DFT-PBE predicts that Ca2SrMgSi2 (Pmc21, no. 26) (superlattice, 1/1 stacking) has a mean distance from Sr to its 4 nearest neighbours of 3.111 Å.